DFT results

PtS (P42/mmc), neutral S-on-Pt antisite, under -0.75% of biaxial strain in the (001) plane, 32-atom cell / DFT-PBE / calculated width of the largest electronic gap close to EF: 0.590 eV / calculated gap between the highest occupied and lowest unoccupied levels: 0.590 eV; vs expt.: undoped PtS (P42/mmc): band gap = 0.64 eV (thermal gap)